According to r²SCAN+rVV10, a (1 1 1)-oriented surface of tetragonal ytterbium tetraboride in P4/mbm has an E_vac − EF of 3.59 eV. At the PBEsol level, a (3 3 2)-oriented surface of tetragonal Hf4NiGa in P4/mcc (without spin polarization) shows an E_vac − EF of 4.11 eV. According to r²SCAN+rVV10, a (0 0 1)-oriented surface of tetragonal La3Mg2 in I4/mmm has an E_vac − EF of 2.61 eV. At the r2SCAN level, the (105) surface of CaNi2Si2 in I4/mmm (no spin) shows an E_vac − EF of 3.58 eV. According to r2SCAN, a (10-10)-oriented surface of hexagonal Zr5CuSb3 in P6_3/mcm has an E_vac − EF of 4.11 eV. At the r2SCAN level, the (219) surface of Nb2W3Mo4 in I4/mmm shows an E_vac − EF of 4.01 eV. At the r2SCAN level, the (210) surface of La3SnN in Pm-3m shows an E_vac − EF of 2.62 eV. According to r2SCAN, a (0001)-oriented surface of rhombohedral SrHf3N4 in R-3m has an E_vac − EF of 3.22 eV. According to r2SCAN, the (131) surface of TiV5C6 in C2/m has an E_vac − EF of 4.11 eV. According to r2SCAN, the (010) surface of Sr3Au2Zn3 in Cmcm has an E_vac − EF of 2.70 eV. At the r²SCAN+rVV10 level, a (11-21)-oriented surface of trigonal Zr6N in P-31m shows an E_vac − EF of 3.88 eV. According to r2SCAN, a (2 1 1)-oriented surface of tetragonal La2MgPd2 in P4/mbm has an E_vac − EF of 2.98 eV. At the r2SCAN level, the (10-11) surface of Ta4SiC2 in P63/mmc shows an E_vac − EF of 3.95 eV. According to r2SCAN, the (110) surface of FeCo4Ga3 in P4/mmm has an E_vac − EF of 4.82 eV. According to r²SCAN+rVV10, a (1 0 0)-oriented surface of cubic indium monotelluride in Fm-3m has an E_vac − EF of 4.45 eV. According to r2SCAN, a (1 1 0)-oriented surface of tetragonal Sc5GeTe4 in I4/m has an E_vac − EF of 3.29 eV. According to r2SCAN, a (1 1 1)-oriented surface of Heusler Rh2CuSn in Fm-3m has an E_vac − EF of 4.53 eV. At the r2SCAN level, a (1 1 2)-oriented surface of tetragonal Fe4AlSi3 in P4/mmm (without spin polarization) shows an E_vac − EF of 4.86 eV. At the r2SCAN level, a (1 1 4)-oriented surface of tetragonal MgPd2Cu in I4/mmm shows an E_vac − EF of 4.28 eV. At the r2SCAN level, the (010) surface of Hf2ZrGaN in Cmcm shows an E_vac − EF of 4.89 eV. At the r2SCAN level, a (1 0 0)-oriented surface of tetragonal Mn5Ga2Si in I4/mmm shows an E_vac − EF of 4.51 eV. At the r2SCAN level, the (10-11) surface of ScWSi in P-62m shows an E_vac − EF of 3.96 eV. At the r2SCAN level, the (201) surface of Ti3Ta2C4 in C2/m shows an E_vac − EF of 3.81 eV. According to r2SCAN, a (1 0 0)-oriented surface of orthorhombic U3Co2Si7 in Cmmm has an E_vac − EF of 3.93 eV. At the r2SCAN level, a (1 1 6)-oriented surface of tetragonal VNi in I4_1/amd shows an E_vac − EF of 4.02 eV. According to r2SCAN, a (2 0 1)-oriented surface of cubic CaPtSi in P2_13 has an E_vac − EF of 3.84 eV. According to r2SCAN, a (0 0 1)-oriented surface of tetragonal Ru2WSi in P4/mmm has an E_vac − EF of 4.85 eV. At the r2SCAN level, a (3 0 1)-oriented surface of tetragonal Mo4Cr5 in I4/mmm (without spin polarization) shows an E_vac − EF of 4.61 eV. At the r2SCAN level, a (1 1 0)-oriented surface of orthorhombic Ti13O22 in Cmce shows an E_vac − EF of 3.72 eV. According to r2SCAN, a (10-12)-oriented surface of hexagonal Sc2Fe3Si in P6_3/mmc has an E_vac − EF of 3.32 eV. According to r2SCAN, a (2 1 0)-oriented surface of tetragonal TaW4 in I4/m has an E_vac − EF of 4.53 eV. According to r2SCAN, a (0 2 1)-oriented surface of orthorhombic Ni3Sn in Pmmn (without spin polarization) has an E_vac − EF of 4.69 eV.